Calculations on Cl incorporated on the O sublattice (Cl$_\text{O}$) in rhombohedral Ag$_{3}$NSeO$_{3}$ in R3c with r2SCAN with HSE06 band edges (remark: further charges may be stable) yield an unpaired electron count at charge 0 of 1 and an unpaired electron count at charge -1 of 0.00. With HSE06, we obtain for the (130) surface of K2NaInSb2 in Cmce (ending in K over Sb, K, NaIn, Sb, K and Sb, from the bulk band edges) a VBM depth below vacuum of 3.0 eV. Calculations on the tetragonal NiTa$_{4}$P(1 0 0) surface in P4/mcc (P-terminated, with Ta beneath and, on the other side, Ta-terminated, with Ta and Ni beneath) with r2SCAN yield an average surface energy of the two slab faces of 2.78 J m⁻² and a directionally averaged mean tensile surface stress f of 3.0 N/m. Calculations on the hexagonal RuZr$_{6}$Te$_{2}$(0001) surface in P-62m (Zr$_{3}$Ru-terminated, with Zr$_{3}$Te$_{2}$ beneath and, on the other side, Zr$_{3}$Te$_{2}$-terminated, with Zr$_{3}$Ru beneath) with r2SCAN yield an average surface energy of the two slab faces of 1.57 J m⁻² and a directionally averaged mean tensile surface stress f of 0.9 N/m. With HSE06, we obtain for a Ge-on-Te antisite (Ge$_\text{Te}$) in trigonal MgGeTeO$_{6}$ in P-31c an E(2-/1-) - E$_{VBM}$ of 2.20 eV and an E$_{CBM}$ - E(2-/1-) of 2.52 eV. Calculations on a P vacancy (V$_\text{P}$) in tetragonal SnCd$_{2}$SiP$_{4}$ in I-4 with DD-RSH-CAM yield an E(0/1+) - E$_{VBM}$ of 1.02 eV, an E$_{CBM}$ - E(0/1+) of 0.96 eV, an E(1-/0) - E$_{VBM}$ of 1.22 eV and an E$_{CBM}$ - E(1-/0) of 0.76 eV. Calculations on Si on As's site in SrZr4(AsO4)6 in R-3 (in the growth that favours it most) with r2SCAN with HSE06 band edges (remark: further charges may be stable) yield a charge-state 0 formation energy (E$_{F}$ at the VB maximum) of 2.42 eV and a charge-state -1 formation energy (E$_{F}$ at the VB maximum) of 3.88 eV. Calculations on a neutral Co vacancy (V$_\text{Co}$) in monoclinic Co$_{2}$TaB in P2$_{1}$/c (4e (0.28, 0.56, 0.85), Co-rich environment) with r2SCAN yield a ΔE$_{f}$ of 2.1 eV. With r2SCAN with HSE06 band edges, we obtain for F incorporated on the O sublattice (F$_\text{O}$) in rutile hafnium oxide in P4$_{2}$/mnm a ZPL energy for hole capture by the 0 charge state of 5.14 eV, a Franck-Condon shift d$_{FC}$ for capture of a hole by a center of charge 0 of 0.85 eV, a ⟨ħω⟩ (h⁺ capture, initial q = 0) of 77 meV, a lower limit on the Huang–Rhys factor for hole capture by a center of charge 0 of 11.0, a classical NMP hole-capture barrier (initial charge state 0) of 5.41 eV and a peak emission energy E$_{em}$ for hole capture at charge 0 (if radiative) of 4.29 eV. With r2SCAN+rVV10 with HSE06 band edges, we obtain for a S-on-Te antisite (S$_\text{Te}$) in monoclinic ordered SnTe$_{0.5}$S$_{1.5}$ in C2/m (growth conditions most conducive to defect formation) (remark: Its formation energy is below zero at every Fermi level, so either the crystal takes up this defect in bulk, or a competing phase that would limit it isn't listed) a midgap formation energy of -0.21 eV. Calculations on Fe on Dy's site in Dy2O3 in P-3m1 (in the growth that favours it most) with r2SCAN with HSE06 band edges yield a charge-state +3 formation energy (E$_{F}$ at the VB maximum) of -0.04 eV, a charge-state +2 formation energy (E$_{F}$ at the VB maximum) of 0.16 eV, a charge-state +1 formation energy (E$_{F}$ at the VB maximum) of 0.55 eV, a charge-state 0 formation energy (E$_{F}$ at the VB maximum) of 1.59 eV, a charge-state -1 formation energy (E$_{F}$ at the VB maximum) of 4.35 eV and a charge-state -2 formation energy (E$_{F}$ at the VB maximum) of 9.16 eV. Calculations on the (10-10) surface of LaCo3Ga2 in P6/mmm (ending in 2 Co over 2 Ga and, on the other side, ending in LaCoGa2 over 2 Co) with r2SCAN yield an average surface energy of the two slab faces of 1.47 J m⁻² and a directionally averaged mean tensile surface stress f of 0.6 N/m.